Calculated properties

r2SCAN+rVV10 gives monoclinic indium(III) telluride in #9 a mean Bader basin volume (In) of 24.5 Å³ and a mean Bader basin volume (Te) of 43.9 Å³.
r2SCAN+rVV10 gives brannerite-type magnesium metavanadate a mean Bader basin volume (Mg) of 4.7 Å³, a mean Bader basin volume (V) of 7.4 Å³ and a mean Bader basin volume (O) of 15.2 Å³.
DFT (r2SCAN) gives YNiP in P63/mmc a mean Bader basin volume (Y) of 14.5 Å³, a mean Bader basin volume (Ni) of 15.2 Å³ and a mean Bader basin volume (P) of 20.8 Å³.
r2SCAN+U predicts that triclinic MgV₄O₁₀ in #2 has a mean Bader basin volume (Mg) of 4.8 Å³, a mean Bader basin volume (V) of 7.5 Å³ and a mean Bader basin volume (O) of 15.3 Å³.
r2SCAN+rVV10 gives C10H14B2CdCl4N2O4 in P-1 a mean Bader basin volume (N) of 12.9 Å³, a mean Bader basin volume (H) of 3.9 Å³, a mean Bader basin volume (Cd) of 16.0 Å³, a mean Bader basin volume (B) of 2.0 Å³, a mean Bader basin volume (C) of 10.6 Å³ and a mean Bader basin volume (O) of 18.8 Å³.
DFT (r2SCAN) predicts that orthorhombic Sr₂Pd₅Ge₃ in #72 has a mean Bader basin volume (Sr) of 18.2 Å³, a mean Bader basin volume (Pd) of 21.7 Å³ and a mean Bader basin volume (Ge) of 18.3 Å³.
r2SCAN+rVV10 predicts that monoclinic CsYInTe₃ in #11 has a mean Bader basin volume (Cs) of 39.5 Å³, a mean Bader basin volume (Y) of 16.3 Å³, a mean Bader basin volume (In) of 26.6 Å³ and a mean Bader basin volume (Te) of 49.3 Å³.
r2SCAN+rVV10 predicts that orthorhombic Cs₂NaPbBr₅ in #36 has a mean Bader basin volume (Cs) of 38.3 Å³, a mean Bader basin volume (Na) of 10.6 Å³, a mean Bader basin volume (Pb) of 26.2 Å³ and a mean Bader basin volume (Br) of 43.8 Å³.
DFT (r2SCAN) predicts that rhombohedral Ta₆Zn₇ in #166 has a mean Bader basin volume (Ta) of 17.1 Å³ and a mean Bader basin volume (Zn) of 13.7 Å³.
r2SCAN+U predicts that tetragonal KCeCu₂F₈ in #97 has a mean Bader basin volume (K) of 17.5 Å³, a mean Bader basin volume (Ce) of 16.4 Å³, a mean Bader basin volume (Cu) of 11.3 Å³ and a mean Bader basin volume (F) of 14.4 Å³.
r2SCAN+U+rVV10 predicts that Tl2MnF5·H2O in Cmcm has a mean Bader basin volume (Tl) of 26.5 Å³, a mean Bader basin volume (Mn) of 7.4 Å³, a mean Bader basin volume (O) of 17.1 Å³, a mean Bader basin volume (H) of 1.7 Å³ and a mean Bader basin volume (F) of 14.0 Å³.
r2SCAN+U predicts that trigonal KTlPuBr₆ in #163 has a mean Bader basin volume (K) of 22.7 Å³, a mean Bader basin volume (Tl) of 34.6 Å³, a mean Bader basin volume (Pu) of 19.3 Å³ and a mean Bader basin volume (Br) of 43.3 Å³.
DFT (r2SCAN) predicts that monoclinic Y₂RhCu in #11 has a mean Bader basin volume (Y) of 16.7 Å³, a mean Bader basin volume (Rh) of 29.4 Å³ and a mean Bader basin volume (Cu) of 22.9 Å³.
DFT (r2SCAN) gives Sc5Pt6Al in Immm a mean Bader basin volume (Sc) of 9.9 Å³, a mean Bader basin volume (Pt) of 24.9 Å³ and a mean Bader basin volume (Al) of 7.2 Å³.
DFT (r2SCAN) gives hexagonal Zr₂NiAs₂ in #194 a mean Bader basin volume (Zr) of 14.3 Å³, a mean Bader basin volume (Ni) of 13.4 Å³ and a mean Bader basin volume (As) of 22.8 Å³.
DFT (r2SCAN) gives monoclinic Y₄GaAsSe₂ in #10 a mean Bader basin volume (Y) of 16.3 Å³, a mean Bader basin volume (Ga) of 34.0 Å³, a mean Bader basin volume (As) of 33.5 Å³ and a mean Bader basin volume (Se) of 32.9 Å³.
DFT (r2SCAN) predicts that orthorhombic Sc₃IrGa₅ in #38 has a mean Bader basin volume (Sc) of 11.8 Å³, a mean Bader basin volume (Ir) of 23.9 Å³ and a mean Bader basin volume (Ga) of 19.5 Å³.
DFT (r2SCAN) gives tetragonal Sr₂Ni₃IrGe₄ in #115 a mean Bader basin volume (Sr) of 16.9 Å³, a mean Bader basin volume (Ni) of 15.2 Å³, a mean Bader basin volume (Ir) of 22.7 Å³ and a mean Bader basin volume (Ge) of 18.2 Å³.
r2SCAN+rVV10 predicts that monoclinic Na₃EuI₆ in #5 has a mean Bader basin volume (Na) of 10.0 Å³, a mean Bader basin volume (Eu) of 19.8 Å³ and a mean Bader basin volume (I) of 54.2 Å³.
DFT (r2SCAN) gives HfNi3P2 in C2/m a mean Bader basin volume (Hf) of 12.9 Å³, a mean Bader basin volume (Ni) of 10.6 Å³ and a mean Bader basin volume (P) of 14.8 Å³.
r2SCAN+rVV10 gives rhombohedral Sc₂SbTe in #160 a mean Bader basin volume (Sc) of 12.7 Å³, a mean Bader basin volume (Sb) of 37.8 Å³ and a mean Bader basin volume (Te) of 38.6 Å³.
DFT (r2SCAN) predicts that tetragonal Zr₄RhZn₃ in #123 has a mean Bader basin volume (Zr) of 15.9 Å³, a mean Bader basin volume (Rh) of 22.6 Å³ and a mean Bader basin volume (Zn) of 19.7 Å³.
DFT (r2SCAN) predicts that hexagonal BaGa₂Sn₃ in #191 has a mean Bader basin volume (Ba) of 30.7 Å³, a mean Bader basin volume (Ga) of 23.1 Å³ and a mean Bader basin volume (Sn) of 30.9 Å³.
r2SCAN+rVV10 gives hexagonal ZrH₂Cl₃ in #194 a mean Bader basin volume (Zr) of 13.0 Å³, a mean Bader basin volume (H) of 10.4 Å³ and a mean Bader basin volume (Cl) of 32.4 Å³.